First-principles data

| crystal | symmetry | case | method | remark | isotropic ¹¹B hyperfine coupling a [MHz] | axial ¹¹B hyperfine coupling b (A∥ = a + 2b) [MHz] | quadrupole coupling eQVzz/h of ¹¹B [MHz] | net spin on the atom (in its Voronoi cell) [electrons] |
|---|---|---|---|---|---|---|---|---|
| cubic BN | F-43m | Vac_N-O_N pair, charge +1, spin 1/2, about Cs symmetry, nucleus: B with 4 N at 1.54 to 1.57 Å, 2.3 Å from the atom with the most spin, mean of 2 alike | DD-PBE0 on HSE06 geometries | this charge is never the stable one | 16.2 | 0.96 | 0.21 | 0.011 |